Calculated properties

[DFT-r2SCAN] tetragonal iridium palladium germanide (IrPdGe4) [P4/mmm]: lowest optical phonon at the zone centre (negative if imaginary) = 89.87 cm⁻¹
[HISS] monoclinic barium cadmium gallium oxide (Ba2CdGa2O6) [C2/m]: calculated smallest direct gap = 4.151 eV
[optPBE-vdW] GaBP2 [R3m], +3% biaxial strain in the (0001) plane: calculated band gap = 0.9 eV
[PET-OMat-S (machine-learned potential)] tetragonal intermetallic Ta2Pd [I4/mcm]: elastic constant C44 = 70.45 GPa, Poisson's ratio (Hill average) = 0.350, longitudinal speed of sound in a polycrystal = 4.461 km/s, transverse speed of sound in a polycrystal = 2.145 km/s, elastic Debye temperature = 276.4 K
[DFT-PBEsol] monoclinic Cu2CdSnSe3S [Cm]: bulk modulus = 65 GPa
[LAK] C40 CrSi2 [P6222], at 15 GPa: calculated smallest direct gap = 1.030 eV [expt.: CrSi2 (P6222) at ambient pressure: smallest direct gap = 0.67 eV (optical absorption)]
[PET-OMAD-S (machine-learned potential)] rhombohedral intermetallic BaCuZn2 [R3m]: bulk modulus = 46 GPa
[DFT-PBEsol] Ga2AlP2Sb [I-4m2] (remark: without LO-TO splitting): top optical phonon = 412 cm⁻¹
[DFT-PBEsol] monoclinic Li4HCl2Br [P2/m]: mean electron mass = 0.45 electron masses
[DFT-HSE06] Ta7Mo [Cmmm]: energy of formation = -0.1 eV per atom
[DFT-PBEsol] Cu3Ni3Sn2 [Fmmm], -3% biaxial strain in the (100) plane: volume = 13 Å³ per atom
[DFT-r2SCAN] monoclinic Ge2SSeTe2 [C2] (remark: doubtful: it includes the strain energy of another functional's geometry): energy of formation = -0.2 eV per atom
[DFT-PBEsol] tetragonal gold silver tin antimonide (Au2Ag2SnSb) [I4mm]: calculated band gap = 0.0 eV
[PET-OMat-S (machine-learned potential)] orthorhombic intermetallic MnPt5 [Cmmm], (010) in-plane biaxial strain of +1%: volume = 15 Å³ per atom
[DFT-PBEsol] tetragonal intermetallic TiWCu [P4/nmm], (110) in-plane biaxial strain of +3.6%: resistivity at 300 K = 17 μΩ cm
[DFT-r2SCAN] L12 Pt3Sn [Pm-3m], +2% biaxial strain in the (001) plane: density of states within about 0.2 eV of the Fermi level = 0.262 states/eV per atom, mean Fermi velocity = 3.545 10⁵ m/s, energy relative to the unstrained cell = 9.090 meV/atom, mean in-plane stress, positive in tension = 4.279 GPa